ωB97X-D3(BJ) run on gaseous GeMe2(OH)2⁺, doublet, cation of: dihydroxydimethylgermane finished: angle between two Ge–O bonds = 110 °